r2SCAN on HSE06 geometries predicts that a pair made of a Mg-for-Ga substitution and an interstitial H atom in gallium phosphide (GaP) (charge -1, spin 1/2, about Cs symmetry, nucleus: Ga with 4 P at 2.37 to 2.49 Å, with the most spin) (remark: this charge is never the stable one; the isotropic part lacks core polarization; in a test radical the isotropic part was over 25% off the all-electron value) has an isotropic ⁶⁹Ga hyperfine coupling a of 1442 MHz and an axial ⁶⁹Ga hyperfine coupling b (A∥ = a + 2b) of 46.7 MHz.
r2SCAN on HSE06 geometries predicts that a pair made of a Mn-for-Ga substitution and the N vacancy in gallium nitride (GaN) (charge +1, spin 2, about Cs symmetry, nucleus: Ga with 4 N at 1.93 to 1.98 Å, 3.12 Å from the atom with the most spin, mean of 2 alike) (remark: the isotropic part lacks core polarization; in a test radical the isotropic part was over 25% off the all-electron value) has an isotropic ⁶⁹Ga hyperfine coupling a of 10.5 MHz and an axial ⁶⁹Ga hyperfine coupling b (A∥ = a + 2b) of 0.62 MHz.
PBEsol on r2SCAN geometries predicts that a La-for-Ti substitution in titanium aluminum nitride (Ti2AlN) [P6_3/mmc] (remark: not checked against measurements) has a solution energy (against bulk La and bulk Ti) of 3.63 eV.
LAK on r2SCAN geometries gives heavily Bi-doped ZnO (P6₃mc) at a doping level of 5.9×10²⁰ cm⁻³ (1.39% of Zn replaced) (neutral dopants arranged periodically, fixed undoped r2SCAN cell, without spin-orbit interaction) (remark: not checked against measurements; one dopant per cell can't show mixed charge states) a number of free electrons per dopant of 1.
r2SCAN+rVV10 predicts that a neutral Bi atom on As's site in clean GaAs (111)B substrate with the (2×2) surface structure (surface cell area 1.66 nm²) (remark: this method missed its lab check) has a segregation energy from the fifth atomic layer to an adatom's place (negative if favourable) of -1.23 eV, a segregation energy from the fifth atomic layer to the top atomic layer (a site that bears an adatom) (negative if favourable) of -0.31 eV, a segregation energy from the fifth atomic layer to the top atomic layer (a threefold site) (negative if favourable) of -0.64 eV and a segregation energy from the fifth atomic layer to the third atomic layer (negative if favourable) of -0.07 eV.
rev-vdW-DF2 predicts that the reaction Al(Me-amd)(C2H5)2* → Al(C2H5)2* + Me-amd* on Al/Cu-terminated η2-CuAl(001) (axes b < c < a) (Me-amd: N,N'-dimethylacetamidinate) has a Al-N distance in the transition state (breaking bond) of 2.91 Å, a magnitude of the transition state's imaginary frequency (rigid slab) of 77 cm-1, a net Bader charge on the adsorbate in the transition state of -0.65 e and a zero-point correction to the forward barrier of 0.01 eV.
r2SCAN+rVV10//rev-vdW-DF2 gives RhF6 adsorbed on the Si-terminated (011) surface of MnP-type RhSi (axes b < a < c) with 12.6 Si per nm² adsorbed beforehand (1.58 nm² surface supercell) (remark: the same calculation in rev-vdW-DF2 missed its lab check on clean surfaces; the surface itself rearranges; the layer rearranges into a higher form than its reference, and a lower one may exist; an adsorbed state may be short-lived; it may split as it lands; the search may have missed a lower arrangement of the layer) an adsorption energy (negative if bound) of -8.54 eV.
harmonic transition-state theory on optB88-vdW//rev-vdW-DF2 gives the reaction AlI3* → AlI2* + I* on Al-terminated θ-CuAl2(001) precovered with 1.1 iPr-amd per nm² (1.83 nm² cell, iPr-amd: N,N'-diisopropylacetamidinate) (remark: the same calculation in rev-vdW-DF2 missed its lab check on clean surfaces' barriers; the surface itself rearranges; the layer rearranges into a higher form than its reference, and a lower one may exist; may be too fast, as any rise to the separated fragments isn't counted) a log10 of the forward rate constant in s⁻¹ (200 °C) of 10.1, a log10 of the forward rate constant in s⁻¹ (300 °C) of 10.6, a log10 of the forward rate constant in s⁻¹ (400 °C) of 10.9 and a log10 of the reaction probability per collision from the gas (300 °C, if the layer doesn't block it) of 0.0.
r2SCAN predicts that indium arsenide (InAs) [F-43m] (under uniaxial tension along [211], all other stress components relaxed) has a volume change (at 15% tensile strain) of 7.4 %, a volume change (at 17.5% tensile strain) of 8.8 %, a volume change (at 20% tensile strain) of 10.3 %, a volume change (at 21.2% tensile strain) of 11.0 % and a volume change (at 22.5% tensile strain) of 12.3 %.
r2SCAN predicts that an In atom (neighbours O at 2.14, 2.16, 2.19, 2.26, 2.32 and 2.37 Å; nearest metal Zn at 3.03 Å; 2.49 Å from the defect) at interstitial H (charge +1; as a hydroxyl; nearest metals Zn at 2.3 Å, In at 2.5 Å, In at 2.5 Å, In at 2.7 Å and In at 2.8 Å) in amorphous InZnO_x (In/Zn = 1/3) (remark: not checked against measurements; a learned potential made the glass; without the cell's charged background, about 0.2 eV higher per unit of positive charge; with the core hole its sign may differ) has an initial-state In 1s binding-energy shift (relative to its element's mean in the defect-free film) of 0.43 eV and an initial-state In 1s binding-energy shift (relative to the same atom without the defect) of 0.41 eV.
r2SCAN-D4/SMD//B3LYP-D4 gives the Zr-O cleavage reaction in the wet etch of Zr silicate by aqueous OH⁻ (model cluster Zr(OSiH3)2(OH)-OSiH3) (explicit solvation by 3 extra waters, 1 molar etchant, hydrolytic mechanism) (remark: this method missed its lab check; the vibrations don't confirm a saddle; includes the metal's uptake of water; the metal may hold too few waters; forms with a further bridge, which can be much lower, were left out) a Gibbs energy of the transition state relative to the separated reactants (Zr-O breaks, 25 °C) of -14.1 kJ/mol.
optB88-vdW//rev-vdW-DF2 predicts that the WSi2(112) surface reaction SiH2I2* → SiH2I* + I* (tetragonal structure, Si-terminated slab, 14.5 at./nm² of preadsorbed Si) (1.24 nm² surface supercell) (remark: not checked against measurements; the surface itself rearranges; the layer rearranges into a lower form than its reference; an adsorbed state may be short-lived; the search may have missed a lower arrangement of the layer) has a reaction energy (each species adsorbed separately) of -1.27 eV.
HISS predicts that F occupying the oxygen site in amorphous 2:1:2 In-Ga-Zn oxide (on a fourfold-coordinated O site with Zn (2.03, 2.08 Å) and In (2.11, 2.25 Å) neighbors in the defect-free host) (remark: a learned potential made the glass; not checked against measurements; one site in one model; includes a lasting rearrangement of the glass) has a Fermi level, counted upwards from the conduction band minimum, at which the ion takes two electrons and parts into a neutral O vacancy and a distant ion (charge +1) of 0.41 eV.
PBEsol ΔSCF on r2SCAN+rVV10 geometries gives an Al atom (in AlCl2; bonded to 2 Cl, and to 3 Ta of the surface) of the adsorbed product of the step AlCl3 → AlCl2* + Cl* on clean (110) surface of tantalum (surface concentration Γ = 0.81 nm⁻²) (remark: not checked against measurements; the product may have lower forms) a core-level Al 2p3/2 binding-energy shift (relative to Al bonded to 3 Cl in gaseous AlCl3, after adding the adsorbate-free surface's work function) of -4.16 eV.
PBEsol on HSE06 geometries gives the model's only Ge atom bonded to two Ge, one H and one O in the Ge in a stack of GeO2/Ge(001) interface (remark: atoms' shifts narrowly missed their lab check; one small model of the interface) an initial-state Ge 2p binding-energy shift (relative to the mean line inside the Ge) of -0.18 eV.
CCSD(T)//ωB97X-D3(BJ) gives Co(CO)2(NO)⁻ formation from gaseous Co(CO)2(NO)(OH2) by electron-induced dipolar dissociation with loss of H2O⁺ (remark: not checked against measurements; some of this molecule's thresholds have a large triples correction) a thermochemical threshold energy at 0 K of 11.32 eV.